Crystal & Symmetry & Functional & Result \\
\hline
Al$_{2}$CuMn & P4/mmm, #123 & r²SCAN & interband ε2 (3 eV) 12; interband ε2 (5 eV) 11 \\
InRh$_{5}$Sc$_{2}$ & Pbam, #55 & r²SCAN & interband ε2 (3 eV) 18; interband ε2 (5 eV) 8.1 \\
ZrWMo14 & Cmmm & r²SCAN & interband ε2 (0.5 eV) 44; interband ε2 (0.75 eV) 30; interband ε2 (1 eV) 28; interband ε2 (1.25 eV) 31; interband ε2 (1.5 eV) 32; interband ε2 (2 eV) 29 \\
In$_{5}$ScCa$_{4}$ & P4/mmm, #123 & r²SCAN & interband ε2 (0.5 eV) 70; interband ε2 (0.75 eV) 26; interband ε2 (1 eV) 18; interband ε2 (1.25 eV) 17; interband ε2 (1.5 eV) 21; interband ε2 (2 eV) 17 \\
In$_{4}$Rh$_{5}$Hf & P4/mmm, #123 & r²SCAN & interband ε2 (3 eV) 10; interband ε2 (5 eV) 12 \\
Co$_{6}$TiP$_{4}$ & P$\bar{6}$m2, #187 & r²SCAN & interband ε2 (3 eV) 16; interband ε2 (5 eV) 9.2 \\
Fe$_{2}$TiZr & P4/mmm, #123 & r²SCAN & interband ε2 (0.5 eV) 42; interband ε2 (0.75 eV) 22; interband ε2 (1 eV) 21; interband ε2 (1.25 eV) 21; interband ε2 (1.5 eV) 19; interband ε2 (2 eV) 18 \\
Ga$_{2}$Pt$_{8}$Ta & C2/m, #12 & r²SCAN & interband ε2 (3 eV) 20; interband ε2 (5 eV) 8.2 \\
GaCuMg$_{2}$ & P2$_{1}$/m, #11 & r²SCAN & interband ε2 (3 eV) 12; interband ε2 (5 eV) 3.2 \\
HfZrSn4 & Amm2 & r²SCAN & interband ε2 (0.5 eV) 53; interband ε2 (0.75 eV) 41; interband ε2 (1 eV) 31; interband ε2 (1.25 eV) 31; interband ε2 (1.5 eV) 29; interband ε2 (2 eV) 26 \\
Bi$_{4}$Rh$_{2}$Ba$_{3}$ & C2/m, #12 & r2SCAN+rVV10 & interband ε2 (0.5 eV) 35; interband ε2 (0.75 eV) 24; interband ε2 (1 eV) 24; interband ε2 (1.25 eV) 22; interband ε2 (1.5 eV) 19; interband ε2 (2 eV) 13 \\
Al$_{3}$CoSc$_{2}$ & P6$_{3}$/mmc, #194 & r²SCAN & interband ε2 (3 eV) 14; interband ε2 (5 eV) 10 \\
In$_{4}$Rh$_{2}$Ru & I4/mmm, #139 & r²SCAN & interband ε2 (0.5 eV) 37; interband ε2 (0.75 eV) 36; interband ε2 (1 eV) 35; interband ε2 (1.25 eV) 24; interband ε2 (1.5 eV) 20; interband ε2 (2 eV) 19 \\
Cu$_{2}$PtSr & Pmmn, #59 & r²SCAN & interband ε2 (0.5 eV) 47; interband ε2 (0.75 eV) 37; interband ε2 (1 eV) 33; interband ε2 (1.25 eV) 18; interband ε2 (1.5 eV) 17; interband ε2 (2 eV) 13 \\
ZnAuSc$_{4}$C$_{2}$ & P$\bar{6}$m2, #187 & r²SCAN & interband ε2 (3 eV) 9.6; interband ε2 (5 eV) 4.4 \\
Ga$_{12}$Rh$_{6}$Ba & R$\bar{3}$m, #166 & r²SCAN & interband ε2 (0.5 eV) 57; interband ε2 (0.75 eV) 45; interband ε2 (1 eV) 33; interband ε2 (1.25 eV) 25; interband ε2 (1.5 eV) 18; interband ε2 (2 eV) 19 \\
Au$_{2}$AcRbSb$_{2}$ & P$\bar{3}$m1, #164 & r2SCAN+rVV10 & interband ε2 (0.5 eV) 14; interband ε2 (0.75 eV) 11; interband ε2 (1 eV) 6.1; interband ε2 (1.25 eV) 8.8; interband ε2 (1.5 eV) 12; interband ε2 (2 eV) 12 \\
AuCu$_{3}$Mg$_{4}$ & P4/mmm, #123 & r²SCAN & interband ε2 (0.5 eV) 36; interband ε2 (0.75 eV) 21; interband ε2 (1 eV) 27; interband ε2 (1.25 eV) 20; interband ε2 (1.5 eV) 20; interband ε2 (2 eV) 15 \\
HfLa$_{4}$N$_{5}$ & I4, #79 & r²SCAN & interband ε2 (0.5 eV) 12; interband ε2 (0.75 eV) 3.1; interband ε2 (1 eV) 1.7; interband ε2 (1.25 eV) 1.8; interband ε2 (1.5 eV) 1.2; interband ε2 (2 eV) 2.4 \\
YNi2Al2 & I4/mmm & r²SCAN & interband ε2 (0.5 eV) 59; interband ε2 (0.75 eV) 46; interband ε2 (1 eV) 33; interband ε2 (1.25 eV) 19; interband ε2 (1.5 eV) 13; interband ε2 (2 eV) 14 \\
ZnPd$_{5}$Sc$_{6}$ & Cmmm, #65 & r²SCAN & interband ε2 (0.5 eV) 56; interband ε2 (0.75 eV) 26; interband ε2 (1 eV) 16; interband ε2 (1.25 eV) 9.7; interband ε2 (1.5 eV) 7.1; interband ε2 (2 eV) 5.7 \\
SnNi$_{2}$Y & Fm$\bar{3}$m, #225 & r²SCAN & interband ε2 (3 eV) 9.0; interband ε2 (5 eV) 13 \\
VMnRh4Ga2 & P4/mmm & r²SCAN & interband ε2 (3 eV) 19; interband ε2 (5 eV) 8.9 \\
Zr3RuIr2Ga3 & P-62m & r²SCAN & interband ε2 (0.5 eV) 69; interband ε2 (0.75 eV) 52; interband ε2 (1 eV) 29; interband ε2 (1.25 eV) 19; interband ε2 (1.5 eV) 14; interband ε2 (2 eV) 15 \\